First-principles data

CTeY2 (R-3m), temperature: 300, mass of: Te, mass: 79.0
functional: Boltzmann equation in the hybrid HSE06, with Te's mass set to 79
remark: without scattering by electrons; metallic, and in good metals electrons carry most of the heat; the lattice part leaves out scattering by electrons, so may be too high
average lattice thermal conductivity at 300 K from the Boltzmann transport equation (HSE06, mass of one element changed): 6.55 W m⁻¹ K⁻¹
κL along the highest-κL direction with one element's mass modified (BTE, HSE06, 300 K): 7.36 W m⁻¹ K⁻¹
lattice thermal conductivity along the least conductive direction at 300 K (BTE, HSE06, atomic mass of one element changed): 6.15 W m⁻¹ K⁻¹
HSE06 BTE anisotropy factor of κ_lat (max/min over directions) at T = 300 K with the mass of one atomic species changed: 1.20
mean lattice thermal conductivity κl at 300 K from HSE06 Boltzmann transport, with all elements monoisotopic and one assigned a different mass: 6.65 W m⁻¹ K⁻¹
κ_lat(300 K) along the a axis from the BTE with HSE06 force constants and mass substitution on one element: 6.15 W m⁻¹ K⁻¹

BiSb3Te6 (R3m)
functional: rev-vdW-DF2
volume per atom: 33.3 Å³/atom